Computed values

Within PBEsol, a sheet of SnP5 is found to have a DOS near E<sub>F</sub> (about ±0.2 eV) of 0.364 states/eV per atom.
Within PBE, Ti2AgIn [P4mm] is found to have a DOS near E<sub>F</sub> (about ±0.2 eV) of 0.983 states/eV per atom and an average v<sub>F</sub> of 2.592 10⁵ m/s.
Within LDA, RuCoAl<sub>2</sub> intermetallic [P4/mmm] is found to have a DOS near E<sub>F</sub> (about ±0.2 eV) of 0.556 states/eV per atom and an average v<sub>F</sub> of 4.011 10⁵ m/s.
Within PBE, Mn<sub>3</sub>Sn intermetallic [P6<sub>3</sub>/mmc] (ferromagnetic) (remark: doubtful) is found to have a DOS near E<sub>F</sub> (about ±0.2 eV) of 0.892 states/eV per atom and a DOS spin polarization near E<sub>F</sub> of 15.05 %.